Calculated properties

We ran r2SCAN+U on the (01-1) surface of SrMgNi(PO4)2 in P-1 and found that its surface energy is 0.57 J/m^2.
We ran DFT (r2SCAN) on the (21-31) face of hexagonal TiRu6P4 in P-6m2, No. 187 and found that its surface energy is 2.08 J/m^2.
We ran r2SCAN+rVV10 on the (001) face of monoclinic AlCl3 (aluminum trichloride) in C2/m, No. 12 and found that its surface energy is 0.08 J/m^2.
When the (110) face of stannite-type Ag2ZnGeS4 is calculated with r2SCAN+rVV10, the surface energy is 0.60 J/m^2.
When the (001) face of monoclinic Ag2HgSnTeS3 in Cm, No. 8 is calculated with r2SCAN+rVV10 (remark: may be polar), the surface energy is 0.83 J/m^2.
When the (411) face of tetragonal Zr5AlSn2 in I4/mcm, No. 140 is calculated with DFT (r2SCAN), the surface energy is 1.70 J/m^2.
We ran DFT (r2SCAN) on the (112) surface of Ca2GeO4 in Cmc21 (remark: perhaps lowered by a distortion) and found that its surface energy is 0.76 J/m^2.
We ran r2SCAN+U on the (010) face of triclinic Fe2GeO5 in P-1, No. 2 and found that its surface energy is 0.99 J/m^2.
When the (001) face of orthorhombic Hf4O in Cmce, No. 64 is calculated with DFT (r2SCAN), the surface energy is 2.00 J/m^2.
When the (112) surface of Nb3Si in I-4 is calculated with DFT (r2SCAN), the surface energy is 2.42 J/m^2.
We ran r2SCAN+rVV10 on the (111) face of cubic KAg3S2 in Fd-3m, No. 227 and found that its surface energy is 0.41 J/m^2.
When the (10-1) surface of alpha-SrSiO3 in C2/c is calculated with r2SCAN+rVV10, the surface energy is 0.86 J/m^2.
When the (02-21) face of rhombohedral Nb6MoRu in R-3m, No. 166 is calculated with r2SCAN+rVV10, the surface energy is 3.10 J/m^2.
When the (121) surface of Cd5TeS4 in I-4 is calculated with r2SCAN+rVV10, the surface energy is 0.67 J/m^2.
When the (101) face of tetragonal CaIr2GaSi in P4/nmm, No. 129 is calculated with DFT (r2SCAN), the surface energy is 1.55 J/m^2.
We ran r2SCAN+rVV10 on the (101) face of triclinic Li2Pt2Sn in P-1, No. 2 and found that its surface energy is 1.21 J/m^2.
We ran r2SCAN+rVV10 on the (31-1) face of monoclinic BaSrCaWO6 in Cm, No. 8 and found that its surface energy is 1.34 J/m^2.
When the (011) surface of Zr3GaN in Cmcm is calculated with DFT (r2SCAN), the surface energy is 1.93 J/m^2.
We ran DFT (r2SCAN) on the (001) face of scheelite gadolinium orthovanadate and found that its surface energy is 0.82 J/m^2.
When the (011) face of orthorhombic Zr6ON2 in Pnnm, No. 58 is calculated with DFT (r2SCAN), the surface energy is 1.93 J/m^2.
We ran r2SCAN+rVV10 on the (0001) face of hexagonal TiCuSn in P6_3mc, No. 186 and found that its surface energy is 1.57 J/m^2.
When the (11-20) face of hexagonal Zr6CuBi2 in P-62m, No. 189 is calculated with r2SCAN+rVV10, the surface energy is 1.67 J/m^2.
We ran DFT (r2SCAN) on the (211) face of C15b ZrCu5 and found that its surface energy is 1.86 J/m^2.
We ran DFT (r2SCAN) on the (0001) face of hexagonal Ta2Cr3Si in P6_3/mmc, No. 194 (no spin) and found that its surface energy is 3.61 J/m^2.
When the (201) face of orthorhombic SmIrSb in Pnma, No. 62 is calculated with DFT (r2SCAN), the surface energy is 1.20 J/m^2.
When the (110) surface of Bi3GaO6 in Cmc21 is calculated with DFT (r2SCAN), the surface energy is 0.37 J/m^2.
When the (30-31) face of hexagonal YRu3B2 in P6/mmm, No. 191 is calculated with DFT (PBEsol), the surface energy is 2.58 J/m^2.
We ran DFT (r2SCAN) on the (001) surface of RbSrNb2O6 in P4/mmm and found that its surface energy is 1.09 J/m^2.
When the (01-15) face of rhombohedral Mg3CdS4 in R-3m, No. 166 is calculated with DFT (r2SCAN), the surface energy is 0.58 J/m^2.
We ran DFT (r2SCAN) on the (10-10) face of trigonal Li6ZnGe2 in P3m1, No. 156 and found that its surface energy is 0.54 J/m^2.
We ran DFT (r2SCAN) on the (02-21) surface of BaMgO2 in P3121 and found that its surface energy is 1.10 J/m^2.
When the (100) surface of TlSn3Te4 in Cmmm is calculated with r2SCAN+rVV10, the surface energy is 0.36 J/m^2.